First-principles data

HSE06 predicts that BaSrCl4 in R-3m has a me* of 0.39 m₀.
r²SCAN predicts that AlLiRbCsH6 in #156 has a me* of 0.45 m₀.
r²SCAN+D4 predicts that ZnK2MgH2F4 in #139 has a me* of 0.69 m₀.
HISS+SOC predicts that Au2RbPSe4 in #23 has a me* of 0.58 m₀.
rVV10 predicts that BiPTe2I2 in Pm (remark: doubtful) has a me* of 0.21 m₀.
PBEsol gives SrSiP2 in I-42d a me* of 0.48 m₀.
r²SCAN+D3(BJ)-ATM predicts that YFrO2 in #194 has a me* of 0.42 m₀.
r²SCAN predicts that Li4OCl2 in #139 has a me* of 0.54 m₀.